Simulation summary

formula, symmetry, case, theory, "local magnetic moment on the V atom in charge state 0, within its PAW sphere [μB]"
cubic SrTiO3, Pm-3m, "vanadium (V, which isn't a vacancy) on Sr's site", r2SCAN, 2.45